* Mo(110) with half a monolayer of O adsorbed at three-fold hollows in a (2×1) pattern, surface Mo atom (bonded to H, O and 10 Mo; 1.2 Å below the adsorbate-free surface's top heavy atom; one of 2 alike) beside reacted SiHMe3 (split into C3H9Si (on O) and H (on Mo)), 0.89 nm⁻² coverage: PBEsol ΔSCF on r2SCAN+rVV10 geometries (remark: its lab check passed, but had no case like this; other products may be lower) Fermi-referenced Mo 3d5/2 XPS binding energy calibrated to a single measured peak 227.82 eV, Mo 3d5/2 BE shift from the substrate signal -0.08 eV